Simulation summary

## LaAg(IO$_3$)$_4$ in Cc, No. 9
HSE06 results
theoretical E$_{gap}$: 3.97 eV

## ilmenite-type lithium tantalate
HSE06 results
theoretical E$_{gap}$: 6.17 eV
expt.: LiTaO3 (R3c): band gap = 4.7 eV